Simulation summary

We ran MACE-MPA-0 (machine-learned potential) on Sn4CdSe2Te3 (space group R3m, #160) and found that its incompressibility is 33 GPa.
We ran PET-OMAD-S (machine-learned potential) on CdZnS2 (space group P4/mmm) (on the lattice of CdZnSe2) and found that its incompressibility is 45 GPa.